strontium zinc niobate (Sr3ZnNb2O9) (space group #164) by r²SCAN+rVV10 → E_f -3.1 eV per atom
CdZnS2 (space group P3m1) by PBEsol → harmonic mean of the directional hole effective masses 0.404 m_e
Ca2SnPCl3 (space group #123) by PET-OMat-S (machine-learned potential) → volume 27 Å³ per atom
CuAu-ordered InGaP2 (space group P-4m2) by r2SCAN → harmonic mean of the directional hole effective masses 0.198 m_e
In6PSb5 (space group #115) by PET-OMat-S (machine-learned potential) → volume 35 Å³ per atom
IrMn (space group #123), (001) biaxial strain, ε = -1.2% by SevenNet-l3i5 (machine-learned potential) → elastic strain energy 5.751 meV/atom, half-trace of the in-plane stress tensor (compression negative) -6.294 GPa
MgPtO2 (space group R-3m), +1% uniaxial strain along [11-20] by SevenNet-0 (machine-learned potential) → elastic strain energy 0.152 meV/atom, σ (uniaxial, tension positive) 0.384 GPa
Ga3P2As (space group #156), at 8 GPa by PBEsol → low-frequency dielectric constant 12
BaAl2TiO6 (space group #155) by PBE → electron band mass 1.04 m_e
CsPbClI2 (space group #47), at 1 GPa by PBE → longest Pb bond length in the first coordination shell 2.795 Å, relative change in volume ΔV/V0 -5.804 %
ZrCuAl4 (space group #67) by EAM (force field) (remark: doubtful: it relaxed to a cell whose proportions differ from the given one's by over 8%) → lowest q = 0 optical phonon frequency ν_opt (minus sign if imaginary) -81.57 1/cm
LaGdCuO4 (space group #65) by PBEsol → density 7.593 g cm⁻³, average nearest-neighbor distance 2.144 Å, a 5.524 Å, lattice parameter b 12.14 Å, c 5.528 Å
Cu2NF (space group P-4m2), -2.4% biaxial strain in the (001) plane, other dimensions held by PBEsol → near-Fermi-level density of states (DOS, window half-width ≈ 0.2 eV) 0.314 states/eV per atom, average band velocity magnitude at EF 3.618 10⁵ m/s
Ba2HfZrTe6 (space group P-3m1) by PBEsol → volume 33 Å³ per atom
δ1-molybdenum mononitride, (10-10) biaxial strain, ε = -3% by r2SCAN → near-Fermi-level density of states (DOS, window half-width ≈ 0.2 eV) 0.505 states/eV per atom, average band velocity magnitude at EF 6.585 10⁵ m/s, elastic strain energy 47.79 meV/atom, half-trace of the in-plane stress tensor (compression negative) -26.54 GPa
CoPt3AgCd3 (space group #99), in the CoNi3AgCd3 lattice by PBE → calculated bandgap energy 0.0 eV